First-principles data

Q: What does DFT-HSE06 give for the P42/nmc polymorph of HfO2 with an overall cation-site Y occupancy of 12.5%, a compensating O-site vacancy fraction of 3.12% and the dopants ordered to fill contiguous cation planes one at a time, perpendicular to the polar polymorph's c axis (fully relaxed Hf28Y4O62 supercell) (remark: the same calculation in r2SCAN+rVV10 missed its lab check; the tetragonal cell is distorted, and is tetragonal only on average)?
A: The mean static permittivity (at fixed strain) is 27.7, the lowest principal static permittivity (at fixed strain) is 22.9, the middle principal static permittivity (at fixed strain) is 29.8 and the highest principal static permittivity (at fixed strain) is 30.3.